First-principles data

Within PBEsol, ordered LiSrP0.5As0.5 [P-6m2, no. 187] is found to have an average electron effective mass of 0.42 m_0.